Computed values

Pb4Te3Se (space group Pm-3m) (+2% uniaxial strain along [110], other dimensions held) was studied in LDA, where its energy relative to the unstrained cell equals 3.327 meV/atom and its uniaxial stress, positive in tension equals 1.712 GPa.
tetragonal SnZrSr2O6 (space group I4/m, tetragonal) (-1% biaxial strain parallel to (110)) was studied in PBEsol, where its energy relative to the unstrained cell equals 2.893 meV/atom and its mean in-plane stress, positive in tension equals -3.523 GPa.
Within MEAM (force field), hexagonal PdCo (space group P-6m2, hexagonal) (uniaxial strain ε = -2.4% along [11-20]) is found to have an energy relative to the unstrained cell of 5.095 meV/atom and a uniaxial stress, positive in tension of -5.458 GPa.
Within SevenNet-0 (machine-learned potential), tetragonal HfSnO4 (space group P-421m, tetragonal) (uniaxial strain ε = +1.5% along [110]) is found to have an energy relative to the unstrained cell of 2.700 meV/atom and a uniaxial stress, positive in tension of 4.491 GPa.